Simulation summary

crystal & symmetry & case & theory & result \\
\hline
orthorhombic SnGeO4 & Cmmm, no. 65 & copper interstitial (Cu_i) & r2SCAN, against HSE06's band edges & defect's deepest level, from the nearer band edge 0.65 eV \\
1T-titanium diselenide & - & - & r2SCAN+D4 & elongation of the equilibrium shape 1; flatness of the equilibrium shape 3.57; share of the equilibrium shape on its main form of face 62 %; mean surface energy of the equilibrium shape 0.30 J/m²; formation energy of a 5 nm particle -1.236 eV per atom; sphericity of the equilibrium shape 0.71 \\
CaMg14CrO16 & Pmmm & - & harmonic phonons (r2SCAN, with PBEsol+U's Born charges) & lowest optical phonon at Γ (negative if imaginary) by r2SCAN 174 cm⁻¹; highest phonon at Γ without the LO shift by r2SCAN 671 cm⁻¹; lowest phonon among the waves that double the cell (negative if imaginary) by r2SCAN -147 cm⁻¹; most imaginary phonon (negative, or 0 if there is none) by r2SCAN -147 cm⁻¹; top of the phonon spectrum by r2SCAN 726 cm⁻¹ \\
orthorhombic Ge2Se & Cmcm, no. 63 & - & r2SCAN+D4 & density 5.00 g/cm³; energy above competing phases 40 meV/atom; states at Fermi level 0.02 per eV per atom \\
Sc8Te & I4/mmm & - & r²SCAN & density 3.74 g/cm³; energy above competing phases 135 meV/atom; cohesive energy 4.01 eV/atom; states at Fermi level 0.90 per eV per atom \\
rhombohedral Nb3N2 & R-3c, no. 167 & - & r2SCAN+rVV10 & bulk modulus 293 GPa \\
monoclinic Y4C7 & P21/c, no. 14 & calcium interstitial (Ca_i) & the study of a defect (r2SCAN, against HSE06's band edges) & defect's formation energy in mid-gap, under the growth that favours it 2.90 eV; interstitial's formation energy in mid-gap, from its element 2.64 eV \\
tetragonal ScPt2In7 & I4/mmm, no. 139 & (105) surface & r²SCAN & work function 4.13 eV \\